Calculated properties

plumbous oxide, nanosheet, uniaxial strain of +0.5% parallel to the shortest primitive vector / DFT (PBEsol) / ionization energy 4.69 eV
Bi2S3, sheet / DFT (r2SCAN) / ionization energy 6.14 eV
GeI2, sheet / DFT (PBE) / ionization energy 5.97 eV
BiSb3Se2Te4, sheet, +1.6% uniaxial strain in its plane, at right angles to a shortest lattice vector, other dimensions held / DFT (PBE) / ionization energy 4.99 eV
aluminum oxide chloride, nanosheet, lattice parameters set to FeOCl values / WC / ionization energy 7.87 eV
tungsten(IV) selenide, nanosheet, lattice parameters set to WS$_2$ values / hybrid DFT (HSE06) / ionization energy 5.36 eV
zirconium tin sulfide ZrSnS$_4$, nanosheet / hybrid DFT (HSE06) / ionization energy 7.25 eV
ordered TiS$_{1.5}$Se$_{0.5}$, nanosheet, uniaxial strain of -2% parallel to the shortest primitive vector / DFT (r2SCAN) / ionization energy 6.15 eV
ordered Hf$_{0.5}$Ti$_{0.5}$S$_2$, nanosheet, lattice parameters set to HfTiSe$_4$ values / hybrid DFT (HSE06) / ionization energy 6.97 eV
molybdenum(IV) sulfide, nanosheet, in-plane ε$_{xx}$ = ε$_{yy}$ = -1.6% / DFT (PBEsol) / ionization energy 5.89 eV
TiSnS4, sheet, +1% biaxial strain in its plane / DFT (PBEsol) / ionization energy 6.70 eV
As2S3, sheet / hybrid DFT (HSE06) / ionization energy 6.26 eV
GaSe, sheet, +1.5% uniaxial strain along a shortest lattice vector / HSE06@PBE / ionization energy 6.21 eV
ordered MoS$_{1.5}$Se$_{0.5}$, nanosheet / MS2 (remark: doubtful) / ionization energy 5.44 eV
tungsten molybdenum oxide W$_2$MoO$_6$, nanosheet / DFT (PBEsol) / ionization energy 6.44 eV
SnSe2, sheet, +1.2% uniaxial strain in its plane, at right angles to a shortest lattice vector / DFT (r2SCAN) / ionization energy 6.39 eV
WMoO6, sheet, -1.5% biaxial strain in its plane / HSE03 (remark: doubtful) / ionization energy 9.12 eV
hafnium titanium tin sulfide Hf$_2$TiSnS$_8$, nanosheet, +1.5% in-plane uniaxial strain perpendicular to the shortest lattice vector, other dimensions fixed / HSEsol (remark: doubtful: the step to a band edge, which was taken from another method's bands, may not hold here) / ionization energy 6.97 eV
InAsS4, sheet, +4% biaxial strain in its plane / r²SCAN+D3(BJ) / ionization energy 6.59 eV
GeBi$_2$Te$_4$, nanosheet, in-plane ε$_{xx}$ = ε$_{yy}$ = +1.5% / MS2 (remark: doubtful) / ionization energy 4.83 eV
GeSb$_2$Se$_2$Te$_2$, nanosheet / rVV10 (remark: doubtful) / ionization energy 5.97 eV
W3MoS7Te, sheet, +1.2% biaxial strain in its plane / DFT (PBE) (remark: doubtful) / ionization energy 5.20 eV
WSeTe, nanosheet / hybrid DFT (HSE06) (remark: doubtful) / ionization energy 5.65 eV
BiSbSe$_3$, nanosheet / DFT (LDA) / ionization energy 5.76 eV